DFT results

L12 Al$_3$Li, r2SCAN-optimized geometry by HSE06 + Boltzmann transport with a constant mean free path (remark: the same calculation in r2SCAN missed its lab check; the mean Hall coefficient's sign depends on the scattering that is assumed) -> low-field ordinary Hall constant at 295 K (positive if hole-like) -0.134 ×10⁻¹⁰ m³/C
bismuth iridate pyrochlore, r2SCAN-optimized geometry by LAK + Boltzmann transport with a constant mean free path (remark: the same calculation in r2SCAN missed its lab check) -> low-field ordinary Hall constant at 295 K (positive if hole-like) 4.40 ×10⁻¹⁰ m³/C
IrO$_2$ (iridium dioxide) (#136), r2SCAN-optimized geometry by HSE06 + Boltzmann transport with a constant mean free path (remark: the same calculation in r2SCAN missed its lab check) -> initial slope dρ_H/dB of the ordinary Hall resistivity for B ∥ a at 295 K (negative if electron-like) 1.66 ×10⁻¹⁰ m³/C, 295 K low-field ordinary Hall coefficient (B along c, electrons negative, holes positive) -0.699 ×10⁻¹⁰ m³/C, ordinary R$_H$ at 295 K (low-field limit, directional average, negative if electron-like) 0.875 ×10⁻¹⁰ m³/C
Y2Au2In (P4/mbm), r2SCAN structure by r2SCAN + Boltzmann transport with a constant mean free path (remark: this method missed its lab check; the mean Hall coefficient's sign depends on the scattering that is assumed; the bands' parts of the mean Hall coefficient nearly cancel, so unequal scattering could change even its sign; so anisotropic that a polycrystal's value can lie far from the mean) -> initial slope dρ_H/dB of the ordinary Hall resistivity for B ∥ a at 295 K (negative if electron-like) 0.846 ×10⁻¹⁰ m³/C, 295 K low-field ordinary Hall coefficient (B along c, electrons negative, holes positive) -1.15 ×10⁻¹⁰ m³/C, ordinary R$_H$ at 295 K (low-field limit, directional average, negative if electron-like) 0.180 ×10⁻¹⁰ m³/C
Lu$_3$NiGa$_5$ (#189), r2SCAN-optimized geometry by r2SCAN + Boltzmann transport with a constant relaxation time (remark: this method missed its lab check on Hall coefficients for a constant mean free path; the mean Hall coefficient's sign depends on the scattering that is assumed) -> initial slope dρ_H/dB of the ordinary Hall resistivity for B ∥ a at 295 K (negative if electron-like) 5.87 ×10⁻¹⁰ m³/C, 295 K low-field ordinary Hall coefficient (B along c, electrons negative, holes positive) -1.84 ×10⁻¹⁰ m³/C, ordinary R$_H$ at 295 K (low-field limit, directional average, negative if electron-like) 3.30 ×10⁻¹⁰ m³/C
NbVP (#62), r²SCAN geometry, b < a < c setting by r2SCAN + Boltzmann transport with a constant mean free path (remark: this method missed its lab check) -> initial slope dρ_H/dB of the ordinary Hall resistivity for B ∥ a at 295 K (negative if electron-like) -2.88 ×10⁻¹⁰ m³/C, low-field Hall coefficient R$_0$ for H ∥ b at T = 295 K -1.00 ×10⁻¹⁰ m³/C, 295 K low-field ordinary Hall coefficient (B along c, electrons negative, holes positive) -1.06 ×10⁻¹⁰ m³/C, ordinary R$_H$ at 295 K (low-field limit, directional average, negative if electron-like) -1.65 ×10⁻¹⁰ m³/C
SrRu4Sb12 (Im-3), r2SCAN structure by r2SCAN + Boltzmann transport with a constant mean free path (remark: this method missed its lab check; may not be converged; the bands' parts of the mean Hall coefficient nearly cancel, so unequal scattering could change even its sign) -> low-field ordinary Hall constant at 295 K (positive if hole-like) 9.55 ×10⁻¹⁰ m³/C
CsCl-type PdCu, r2SCAN-optimized geometry by LAK + Boltzmann transport with a constant mean free path (remark: the same calculation in r2SCAN missed its lab check; the mean Hall coefficient's sign depends on the scattering that is assumed) -> low-field ordinary Hall constant at 295 K (positive if hole-like) 0.641 ×10⁻¹⁰ m³/C
Heusler Rh$_2$CuSn, r2SCAN-optimized geometry by r2SCAN + Boltzmann transport with a constant relaxation time (remark: this method missed its lab check on Hall coefficients for a constant mean free path) -> low-field ordinary Hall constant at 295 K (positive if hole-like) 3.21 ×10⁻¹⁰ m³/C
HfCo$_3$B$_2$ (#191), r2SCAN-optimized geometry by LAK + Boltzmann transport with a constant relaxation time (remark: the same calculation in r2SCAN missed its lab check on Hall coefficients for a constant mean free path; the lattice has imaginary phonons at 295 K in one or more functionals; so anisotropic that a polycrystal's value can lie far from the mean) -> initial slope dρ_H/dB of the ordinary Hall resistivity for B ∥ a at 295 K (negative if electron-like) 1.08 ×10⁻¹⁰ m³/C, 295 K low-field ordinary Hall coefficient (B along c, electrons negative, holes positive) -0.447 ×10⁻¹⁰ m³/C, ordinary R$_H$ at 295 K (low-field limit, directional average, negative if electron-like) 0.575 ×10⁻¹⁰ m³/C
Ta5Ge3 (I4/mcm), r2SCAN structure by PBEsol + Boltzmann transport with a constant mean free path (remark: the same calculation in r2SCAN missed its lab check; the mean Hall coefficient's sign depends on the scattering that is assumed) -> initial slope dρ_H/dB of the ordinary Hall resistivity for B ∥ a at 295 K (negative if electron-like) 0.586 ×10⁻¹⁰ m³/C, 295 K low-field ordinary Hall coefficient (B along c, electrons negative, holes positive) 15.9 ×10⁻¹⁰ m³/C, ordinary R$_H$ at 295 K (low-field limit, directional average, negative if electron-like) 5.69 ×10⁻¹⁰ m³/C
RhSn$_2$ (#64), structure optimized with r2SCAN, axes chosen so that a > c > b by r2SCAN + SOC + Boltzmann transport with a constant relaxation time (remark: the same calculation in r2SCAN missed its lab check on Hall coefficients for a constant mean free path; so anisotropic that a polycrystal's value can lie far from the mean) -> initial slope dρ_H/dB of the ordinary Hall resistivity for B ∥ a at 295 K (negative if electron-like) -3.10 ×10⁻¹⁰ m³/C, low-field Hall coefficient R$_0$ for H ∥ b at T = 295 K 6.90 ×10⁻¹⁰ m³/C, 295 K low-field ordinary Hall coefficient (B along c, electrons negative, holes positive) 5.04 ×10⁻¹⁰ m³/C, ordinary R$_H$ at 295 K (low-field limit, directional average, negative if electron-like) 2.95 ×10⁻¹⁰ m³/C
Nb$_5$Sb$_4$ (#87), r2SCAN-optimized geometry by r2SCAN + Boltzmann transport with a constant relaxation time (remark: this method missed its lab check on Hall coefficients for a constant mean free path) -> initial slope dρ_H/dB of the ordinary Hall resistivity for B ∥ a at 295 K (negative if electron-like) -1.88 ×10⁻¹⁰ m³/C, 295 K low-field ordinary Hall coefficient (B along c, electrons negative, holes positive) -13.3 ×10⁻¹⁰ m³/C, ordinary R$_H$ at 295 K (low-field limit, directional average, negative if electron-like) -5.68 ×10⁻¹⁰ m³/C
Ni$_2$HfSb (#194), r2SCAN-optimized geometry by HSE06 + Boltzmann transport with a constant relaxation time (remark: the same calculation in r2SCAN missed its lab check on Hall coefficients for a constant mean free path; so anisotropic that a polycrystal's value can lie far from the mean) -> initial slope dρ_H/dB of the ordinary Hall resistivity for B ∥ a at 295 K (negative if electron-like) 3.95 ×10⁻¹⁰ m³/C, 295 K low-field ordinary Hall coefficient (B along c, electrons negative, holes positive) 7.33 ×10⁻¹⁰ m³/C, ordinary R$_H$ at 295 K (low-field limit, directional average, negative if electron-like) 5.07 ×10⁻¹⁰ m³/C
Y$_2$Rh$_3$Sn$_5$ (#36), DFT-r2SCAN optimised structure, a$_0$ < c$_0$ < b$_0$ by LAK + Boltzmann transport with a constant relaxation time (remark: the same calculation in r2SCAN missed its lab check on Hall coefficients for a constant mean free path; so anisotropic that a polycrystal's value can lie far from the mean) -> initial slope dρ_H/dB of the ordinary Hall resistivity for B ∥ a at 295 K (negative if electron-like) 5.74 ×10⁻¹⁰ m³/C, low-field Hall coefficient R$_0$ for H ∥ b at T = 295 K 3.24 ×10⁻¹⁰ m³/C, 295 K low-field ordinary Hall coefficient (B along c, electrons negative, holes positive) 6.67 ×10⁻¹⁰ m³/C, ordinary R$_H$ at 295 K (low-field limit, directional average, negative if electron-like) 5.22 ×10⁻¹⁰ m³/C
TiPt$_8$ (#139), r2SCAN-optimized geometry by LAK + Boltzmann transport with a constant relaxation time (remark: the same calculation in r2SCAN missed its lab check on Hall coefficients for a constant mean free path; the mean Hall coefficient's sign depends on the scattering that is assumed) -> initial slope dρ_H/dB of the ordinary Hall resistivity for B ∥ a at 295 K (negative if electron-like) -1.28 ×10⁻¹⁰ m³/C, 295 K low-field ordinary Hall coefficient (B along c, electrons negative, holes positive) -1.19 ×10⁻¹⁰ m³/C, ordinary R$_H$ at 295 K (low-field limit, directional average, negative if electron-like) -1.25 ×10⁻¹⁰ m³/C
CrB-type strontium monosilicide, r2SCAN cell and atomic positions, with b > a > c by r2SCAN + SOC + Boltzmann transport with a constant relaxation time (remark: the same calculation in r2SCAN missed its lab check on Hall coefficients for a constant mean free path; the mean Hall coefficient's sign depends on the scattering that is assumed; so anisotropic that a polycrystal's value can lie far from the mean) -> initial slope dρ_H/dB of the ordinary Hall resistivity for B ∥ a at 295 K (negative if electron-like) -12.5 ×10⁻¹⁰ m³/C, low-field Hall coefficient R$_0$ for H ∥ b at T = 295 K 32.8 ×10⁻¹⁰ m³/C, 295 K low-field ordinary Hall coefficient (B along c, electrons negative, holes positive) 7.08 ×10⁻¹⁰ m³/C, ordinary R$_H$ at 295 K (low-field limit, directional average, negative if electron-like) 9.13 ×10⁻¹⁰ m³/C
MoZn$_7$ (#225), r2SCAN-optimized geometry by PBEsol + Boltzmann transport with a constant relaxation time (remark: the same calculation in r2SCAN missed its lab check on Hall coefficients for a constant mean free path) -> low-field ordinary Hall constant at 295 K (positive if hole-like) -6.69 ×10⁻¹⁰ m³/C
YPdAl (#62), r²SCAN geometry, b < a < c setting by r2SCAN + Boltzmann transport with a constant mean free path (remark: this method missed its lab check; a component's sign depends on the scattering that is assumed; the bands' parts of the mean Hall coefficient nearly cancel, so unequal scattering could change even its sign) -> initial slope dρ_H/dB of the ordinary Hall resistivity for B ∥ a at 295 K (negative if electron-like) -1.74 ×10⁻¹⁰ m³/C, low-field Hall coefficient R$_0$ for H ∥ b at T = 295 K -6.24 ×10⁻¹⁰ m³/C, 295 K low-field ordinary Hall coefficient (B along c, electrons negative, holes positive) 3.32 ×10⁻¹⁰ m³/C, ordinary R$_H$ at 295 K (low-field limit, directional average, negative if electron-like) -1.55 ×10⁻¹⁰ m³/C
Ca$_2$Pd$_3$Sb$_4$ (#139), r2SCAN-optimized geometry by HSE06 + Boltzmann transport with a constant mean free path (remark: the same calculation in r2SCAN missed its lab check; a component's sign depends on the scattering that is assumed; may not be converged; so anisotropic that a polycrystal's value can lie far from the mean) -> initial slope dρ_H/dB of the ordinary Hall resistivity for B ∥ a at 295 K (negative if electron-like) 0.979 ×10⁻¹⁰ m³/C, 295 K low-field ordinary Hall coefficient (B along c, electrons negative, holes positive) 0.557 ×10⁻¹⁰ m³/C, ordinary R$_H$ at 295 K (low-field limit, directional average, negative if electron-like) 0.839 ×10⁻¹⁰ m³/C
PtIn (#12), structure optimized with r2SCAN, axes chosen so that a > c > b by HSE06 + Boltzmann transport with a constant mean free path (remark: the same calculation in r2SCAN missed its lab check; so anisotropic that a polycrystal's value can lie far from the mean) -> ordinary R$_H$ at 295 K (low-field limit, directional average, negative if electron-like) -0.191 ×10⁻¹⁰ m³/C
Y$_2$Au$_2$Sn (#136), r2SCAN-optimized geometry by LAK + Boltzmann transport with a constant mean free path (remark: the same calculation in r2SCAN missed its lab check; so anisotropic that a polycrystal's value can lie far from the mean) -> initial slope dρ_H/dB of the ordinary Hall resistivity for B ∥ a at 295 K (negative if electron-like) -6.45 ×10⁻¹⁰ m³/C, 295 K low-field ordinary Hall coefficient (B along c, electrons negative, holes positive) 4.97 ×10⁻¹⁰ m³/C, ordinary R$_H$ at 295 K (low-field limit, directional average, negative if electron-like) -2.64 ×10⁻¹⁰ m³/C
SrIrIn4 (Pmma), r2SCAN structure, axes b < c < a by HSE06 + Boltzmann transport with a constant relaxation time (remark: the same calculation in r2SCAN missed its lab check on Hall coefficients for a constant mean free path) -> initial slope dρ_H/dB of the ordinary Hall resistivity for B ∥ a at 295 K (negative if electron-like) 9.07 ×10⁻¹⁰ m³/C, low-field Hall coefficient R$_0$ for H ∥ b at T = 295 K 9.64 ×10⁻¹⁰ m³/C, 295 K low-field ordinary Hall coefficient (B along c, electrons negative, holes positive) 6.90 ×10⁻¹⁰ m³/C, ordinary R$_H$ at 295 K (low-field limit, directional average, negative if electron-like) 8.54 ×10⁻¹⁰ m³/C
L12 lanthanum tristannide (#221) by PBEsol + Boltzmann transport with electron-phonon scattering (remark: the same calculation in r2SCAN missed its lab check on Hall coefficients for a constant mean free path; may not be converged) -> low-field ordinary Hall constant at 295 K (positive if hole-like) -0.039 ×10⁻¹⁰ m³/C